Simulation summary

Crystal, Space group, System, Functional, Result
ZrTi2N3, R32, -, DFT (PBEsol), volume 10.2 Å^3/atom
cubic AsAuBa2, Fm-3m, -, HISS+SOC, calculated Eg (direct) 1.304 eV
rhombohedral CaPt3SrZn, R3m, under uniaxial strain of +0.75% in the [1-100] direction, r2SCAN meta-GGA, calculated energy band gap 0.00 eV
orthorhombic Ge2Pb, Imm2, same cell size and shape as SnGe2, r2SCAN meta-GGA, lowest zone-center optical phonon frequency (negative if imaginary) 31.84 cm^-1
orthorhombic AlCu2Mg2, Immm, same cell size and shape as Mg2Pd2Al, HSE06 hybrid DFT, calculated energy band gap 0.00 eV
ε1-Cu3Ge, Pmmn, "uniaxial strain ∥ [001]: -1.5%, transverse dimensions constant", DFT (PBEsol), lowest zone-center optical phonon frequency (negative if imaginary) 111.8 cm^-1
monoclinic LiNa2S3, Cm, -, r2SCAN meta-GGA, harmonic mean of the directional hole effective masses 1.687 m_e
La2SnSe, P4/mmm, -, HSE06 hybrid DFT, Debye temperature ΘD from the average sound velocity 240.8 K